Calculated properties

Compound	Case	Method	Remark	Total spin moment for q = +2 [μB]
m-HfO2	yttrium–lutetium defect pair (Y_Hf–Lu_Hf)	DFT-HSE06	the host may rearrange around Lu_Hf–Y_Hf(+2)	2